Calculated properties

| compound | symmetry | system | theory | result |
|---|---|---|---|---|
| ScZr₃Si₄(100) | Imm2 | 3.8 Å thin film | PBE | mean nearest-neighbor separation 2.582 Å; z_max − z_min of the slab's atomic positions 2.622 Å; smallest interatomic separation 2.427 Å |
| ZrTiN | Cmmm | (010) surface, 7.7 Å film | PBE | mean nearest-neighbor separation 2.138 Å; z_max − z_min of the slab's atomic positions 6.647 Å; smallest interatomic separation 2.100 Å |
| WAs2 | C2/m | (100) surface, 7.9 Å film | PBEsol | mean nearest-neighbor separation 2.557 Å; z_max − z_min of the slab's atomic positions 6.307 Å; smallest interatomic separation 2.508 Å |
| B1 HfN(001) | - | 13.5 Å thin film | r²SCAN | mean nearest-neighbor separation 2.202 Å; z_max − z_min of the slab's atomic positions 11.45 Å; smallest interatomic separation 2.105 Å |
| tetragonal SrHfO3 | I4/mcm | (100) surface, 8.6 Å film | PBEsol | mean nearest-neighbor separation 2.107 Å; z_max − z_min of the slab's atomic positions 7.619 Å; smallest interatomic separation 1.930 Å |
| β-TaNO(001) | P2₁/c | 10.3 Å thin film | PBE | mean nearest-neighbor separation 1.979 Å; z_max − z_min of the slab's atomic positions 9.942 Å; smallest interatomic separation 1.919 Å |
| ordered ScSbSe₁.₅S₀.₅Te | - | two-dimensional (2D) nanosheet | PBE | mean nearest-neighbor separation 2.751 Å; thickness between the outermost atoms 6.819 Å; lattice parameter a 4.060 Å; lattice parameter b 7.031 Å; average bond length from Se to its 3 closest atoms 2.745 Å; average bond length from S to its 3 closest atoms 2.529 Å |
| PtPd₂(001) | I4/mmm | 11.9 Å thin film | PBE | mean nearest-neighbor separation 2.776 Å; z_max − z_min of the slab's atomic positions 9.776 Å; smallest interatomic separation 2.771 Å |
| TaWN2 | P-6m2 | (11-20) surface, 4.4 Å film | PBE | mean nearest-neighbor separation 2.108 Å; z_max − z_min of the slab's atomic positions 2.767 Å; smallest interatomic separation 2.070 Å |
| WMo2S3Se3 | Cm | sheet, 1 layer | PBE+D3(BJ) | mean nearest-neighbor separation 2.447 Å; thickness between the outermost atoms 3.256 Å; lattice parameter a 3.217 Å; lattice parameter b 16.72 Å |
| NbMo(010) | Cmmm | 18.2 Å thin film | PBEsol | mean nearest-neighbor separation 2.728 Å; z_max − z_min of the slab's atomic positions 15.90 Å; smallest interatomic separation 2.658 Å |
| CoCuSi₄(112̄0) | R3̄m | 5.8 Å thin film | PBEsol | mean nearest-neighbor separation 2.323 Å; z_max − z_min of the slab's atomic positions 4.028 Å; smallest interatomic separation 2.261 Å |
| NbSi2 | - | (0001) film, about 9 Å thick, with Mo for the outermost Nb | PBEsol | mean nearest-neighbor separation 2.510 Å; thickness between the outermost atoms 6.613 Å; nearest-neighbour separation between a substitutional atom and the host film 2.438 Å |
| RuNiCu(110) | I4mm | 9.1 Å thin film | PBE | mean nearest-neighbor separation 2.490 Å; z_max − z_min of the slab's atomic positions 7.268 Å; smallest interatomic separation 2.434 Å |
| ordered Hg₀.₅Zn₀.₅S(112̄0) | R3m | 5.9 Å thin film | r²SCAN | mean nearest-neighbor separation 2.328 Å; z_max − z_min of the slab's atomic positions 4.498 Å; smallest interatomic separation 2.262 Å |
| ordered Sn₀.₅Ge₀.₅S₀.₂₅Se₀.₇₅ | Pm | two-dimensional (2D) nanosheet, 2-layer stack | rev-vdW-DF2 | mean nearest-neighbor separation 2.597 Å; thickness between the outermost atoms 19.59 Å; mean interlayer distance 11.23 Å |
| CsRbLu2Se4 | C2/m | (010) surface, 4.2 Å film | PBE | mean nearest-neighbor separation 2.929 Å; z_max − z_min of the slab's atomic positions 3.137 Å; smallest interatomic separation 2.688 Å |
| ScN | - | (001)-oriented film, approx. thickness 11 Å, Ti instead of the outermost Sc | PBEsol | mean nearest-neighbor separation 2.084 Å; thickness between the outermost atoms 8.726 Å; nearest-neighbour separation between a substitutional atom and the host film 1.925 Å |
| WMo₂(001) | Fmmm | 13.3 Å thin film | PBEsol | mean nearest-neighbor separation 2.665 Å; z_max − z_min of the slab's atomic positions 10.92 Å; smallest interatomic separation 2.642 Å |
| Fe2CoPd | P4/mmm | (110) surface, 3.9 Å film | PBE | mean nearest-neighbor separation 2.411 Å; z_max − z_min of the slab's atomic positions 1.962 Å; smallest interatomic separation 2.331 Å |
| Bi3SbS2TeSe3 | Cm | sheet, 2 layers | r²SCAN+D3(BJ) | mean nearest-neighbor separation 2.819 Å; thickness between the outermost atoms 16.80 Å; mean interlayer distance 9.790 Å |
| rutile-type RuO₂(001) | - | 4.6 Å thin film | PBEsol | mean nearest-neighbor separation 1.863 Å; z_max − z_min of the slab's atomic positions 2.948 Å; smallest interatomic separation 1.841 Å |
| Zr₂NbN₃(101̄0) | P3̄m1 | 5.5 Å thin film | PBEsol | mean nearest-neighbor separation 2.077 Å; z_max − z_min of the slab's atomic positions 4.290 Å; smallest interatomic separation 1.949 Å |
| GaAl2P3 | P3m1 | (11-20) surface, 9.6 Å film | LDA | mean nearest-neighbor separation 2.322 Å; z_max − z_min of the slab's atomic positions 8.049 Å; smallest interatomic separation 2.293 Å |
| face-centered cubic Hf(110) | - | 9.4 Å thin film | PBEsol | mean nearest-neighbor separation 2.996 Å; z_max − z_min of the slab's atomic positions 7.503 Å; smallest interatomic separation 2.968 Å |
| FeB-type TiSi | Pnma | (100) surface, 6.5 Å film | PBE | mean nearest-neighbor separation 2.448 Å; z_max − z_min of the slab's atomic positions 4.846 Å; smallest interatomic separation 2.380 Å |
| GeTi2O6 | C2 | (001) surface, 5.9 Å film | PBEsol | mean nearest-neighbor separation 1.701 Å; z_max − z_min of the slab's atomic positions 5.471 Å; smallest interatomic separation 1.639 Å |
| Zr₂CN(110) | P4/mmm | 6.9 Å thin film | PBEsol | mean nearest-neighbor separation 2.247 Å; z_max − z_min of the slab's atomic positions 4.695 Å; smallest interatomic separation 2.178 Å |
| Bi₅SbSe₉ | - | two-dimensional (2D) nanosheet | PBEsol | mean nearest-neighbor separation 2.853 Å; thickness between the outermost atoms 6.954 Å; lattice parameter a 7.095 Å; average bond length from Bi to its 6 closest atoms 2.948 Å; average bond length from Sb to its 6 closest atoms 2.892 Å |
| Ni₃Ga₂Sn₂(001) | C2/m | 4.9 Å thin film | PBE | mean nearest-neighbor separation 2.473 Å; z_max − z_min of the slab's atomic positions 3.471 Å; smallest interatomic separation 2.411 Å |
| CdCrSe₂(112̄0) | R3m | 8.3 Å thin film | PBEsol | mean nearest-neighbor separation 2.494 Å; z_max − z_min of the slab's atomic positions 6.476 Å; smallest interatomic separation 2.405 Å |
| PdNiGeSi(110) | Pmm2 | 7.0 Å thin film | PBEsol | mean nearest-neighbor separation 2.412 Å; z_max − z_min of the slab's atomic positions 4.754 Å; smallest interatomic separation 2.352 Å |